crystal  symmetry  system  method  remark  surface formation energy [J m⁻²]
Ti5Cu  Cmmm  (100) surface, 6.0 Å film  DFT-HSE06  doubtful: it includes the strain energy of another functional's geometry  1.9
strontium lanthanum gold germanide (SrLaAuGe)  F-43m  (110) slab, thickness t = 7.9 Å  DFT-r2SCAN  -  0.7
CuGaAl  P4/nmm  (100) surface, 10.2 Å film  GAM  doubtful: it includes the strain energy of another functional's geometry  1.0
Nb2Co3Cu intermetallic  Ama2  (110) slab, thickness t = 8.5 Å  DFT-HSE06  doubtful: it includes the strain energy of another functional's geometry  2.3
Co3Ag2Al intermetallic  C2/m  (100) slab, thickness t = 8.1 Å  SevenNet-0 (machine-learned potential)  -  1.6
hafnium gold arsenide (Hf6AuAs2)  P-62m  (10-10) slab, thickness t = 12.8 Å  DFT-r2SCAN  -  1.7
Sc4C2SbTe  P-6m2  (11-20) slab, thickness t = 8.6 Å  r2SCAN+SOC  doubtful: it includes the strain energy of another functional's geometry  1.2
La2PtGa  P21/m  (010) surface, 13.0 Å film  r2SCAN+SOC  doubtful: it includes the strain energy of another functional's geometry  1.0